Simulation summary

[PET-OMAD-S (machine-learned potential)] Ru₃ZrSi₂ (P3̄m1): heat of formation = -0.8 eV per atom
[DFT-PBEsol] Mg₃Sn₂Te₅ (C2/m): heat of formation = -0.6 eV per atom
[hybrid DFT (HSE06)] WTiZrSnS8 (P-1): heat of formation = -1.0 eV per atom
[hybrid DFT (HSE06)] SnZnSe₂ (R3m) (remark: doubtful: it includes the strain energy of another functional's geometry): heat of formation = -0.5 eV per atom
[MS1] ZrAl₂Si (I4/mmm): heat of formation = -0.4 eV per atom
[AM05] MnGa2Al6 (P-62m): heat of formation = -0.1 eV per atom
[PET-MAD-S 1.6 (machine-learned potential)] Ca₂RhZn₃ (R3̄m): heat of formation = -0.4 eV per atom
[rVV10] HfSn₃SSe₇ (P3m1): heat of formation = -0.6 eV per atom
[DFT (r2SCAN)] Ru₂TiCN₂ (I4/mmm): heat of formation = 0.0 eV per atom
[DFT (r2SCAN)] yttrium nickelate (R3̄c): heat of formation = -2.5 eV per atom
[PET-MAD-S 1.6 (machine-learned potential)] In₃GaPSb₃ (R3m): heat of formation = -0.2 eV per atom
[DFT-PBEsol] InGa₃BNP₄ (Cm): heat of formation = -0.2 eV per atom
[DFT-PBEsol] Ag₂SiSe₂Te (Cmc2₁): heat of formation = -0.2 eV per atom
[MS2] Pb₆SSe₃Te₂ (Pmm2) (remark: doubtful: it includes the strain energy of another functional's geometry): heat of formation = -0.5 eV per atom
[PET-MAD-S 1.6 (machine-learned potential)] Al₅P₃Sb₂ (R3m): heat of formation = -0.5 eV per atom
[DFT (LDA)] YCoGa2 (Cmcm) (remark: doubtful: it includes the strain energy of another functional's geometry): heat of formation = -0.6 eV per atom
[MACE-MPA-0 (machine-learned potential)] TaCo₃S₄ (P4̄3m) (remark: not the ground state): heat of formation = -0.5 eV per atom
[DFT (r2SCAN)] In₆BiSb₂Te₂Se (C2/m): heat of formation = -0.3 eV per atom
[PBEsol+D3] AlPTeSe₃ (P1): heat of formation = -0.3 eV per atom
[PET-OMat-S (machine-learned potential)] EuPtSn₂Si (I4mm): heat of formation = -0.6 eV per atom
[rMS-RPBEl] Ag₂GaAlSe₄ (I4̄2m): heat of formation = -0.4 eV per atom
[DFT-PBEsol] In₅Ga₂AsSb₆ (R3m): heat of formation = -0.1 eV per atom
[DFT (r2SCAN)] TaNb2Rh3 (P4/mmm): heat of formation = -0.5 eV per atom
[DFT (r2SCAN)] NaAl2BiO6 (R3): heat of formation = -2.2 eV per atom
[WC] Ta2TiNb3 (R-3m) (remark: doubtful: it includes the strain energy of another functional's geometry): heat of formation = 0.1 eV per atom
[DFT-PBEsol] PtPdGeSi (Pmn2₁): heat of formation = -0.6 eV per atom
[PBEsol+D3] BaMgTe₂ (Cmcm) (remark: doubtful: it includes the strain energy of another functional's geometry): heat of formation = -1.2 eV per atom
[DFT (r2SCAN)] MoCu₂Ni (P4/mmm) (remark: doubtful: a missing or small moment may come from starting with too little spin, or none): heat of formation = 0.4 eV per atom
[DFT-PBEsol] Ga₅As₄Sb (I4̄m2): heat of formation = -0.3 eV per atom
[DFT-PBEsol] SrCaNI (R3̄m): heat of formation = -1.3 eV per atom
[DFT-PBEsol] CdSnTe₂ (R3̄m): heat of formation = -0.3 eV per atom
[r²SCAN+D3(BJ)] silicon monophosphide (R3̄m): heat of formation = -0.2 eV per atom [measured: SiP (Cmc21): formation enthalpy = -62 kJ/mol (298 K, relative to white phosphorus)]